{"formula": "monoclinic HfO2", "sg": "P21/c", "case": "In on Hf's site next to S on O's site, charge 0, spin 1/2, on the O site with 3 Hf at a mean 2.08 Å, about C1 symmetry, nucleus: S with 1 In at 2.36 Å, 2 O at 2.36 to 2.62 Å and 3 Hf at 2.46 to 2.84 Å, part of the defect and with the most spin", "xc": "PBEsol on HSE06 geometries", "remark": "this charge is never the stable one", "³³S nuclear quadrupole coupling constant [MHz]": -26.5, "net spin within the atom's Voronoi cell [electrons]": 0.437}